First-principles data

A (110) slab of A15 Mo3Sn (space group Pm-3n) was studied in r²SCAN, where its work function Φ equals 4.52 eV.
Within r2SCAN+rVV10, Ce4H(NH2)3N4 (space group Cm) is found to have a net magnetic moment μ of 0.00 μB per atom.
W–6Os strained −1% glide, +1% normal was studied in PBE in a virtual crystal (remark: counted from the easy core), where its energy of the hard-core configuration equals 127 meV per b.
YZr4Si3 (space group Ama2) (no spin) was studied in r²SCAN, where its V/N equals 20.2 Å^3/atom.